Computed values

TaO2F in Cc by r2SCAN → ε∞ 3.96, ionic part of the relative permittivity 39.9, RI 1.99, double refraction 0.353, sub-gap reflectivity R 0.109, optical polarizability 7.00 Å³ per formula unit
triclinic V2Si4O11 in P-1 by HSE06 → ε∞ 3.04, RI 1.74, double refraction 0.116, sub-gap reflectivity R 0.074, optical polarizability 19.0 Å³ per formula unit
orthorhombic Nb(S2)(P2S6) in Cmce by r2SCAN and r2SCAN+rVV10 → ε∞ 4.77, ionic part of the relative permittivity 1.19, RI 2.18, double refraction 0.497, sub-gap reflectivity R 0.138, optical polarizability 37.3 Å³ per formula unit
Cu2NiF9 in C2 by r2SCAN+U and PBEsol+U → ε∞ 6.52, ionic part of the relative permittivity 3.91, RI 2.55, double refraction 0.036, sub-gap reflectivity R 0.191, optical polarizability 24.2 Å³ per formula unit
orthorhombic TbBS3 in Pna2_1 by r2SCAN → ε∞ 6.24, ionic part of the relative permittivity 6.93, RI 2.50, double refraction 0.078, sub-gap reflectivity R 0.183, optical polarizability 14.6 Å³ per formula unit
tetragonal Y2Ti2O5Se2 in I4/mmm by r2SCAN → ε∞ 6.86, ionic part of the relative permittivity 36.3, RI 2.62, double refraction 0.096, sub-gap reflectivity R 0.200, optical polarizability 27.5 Å³ per formula unit
trigonal AgMgRhF6 in P-31c by r2SCAN → ε∞ 2.82, ionic part of the relative permittivity 2.66, RI 1.68, double refraction 0.017, sub-gap reflectivity R 0.064, optical polarizability 11.2 Å³ per formula unit
Gd3NCl6 in P-1 by HSE06 → ε∞ 3.59, RI 1.90, double refraction 0.053, sub-gap reflectivity R 0.096, optical polarizability 26.9 Å³ per formula unit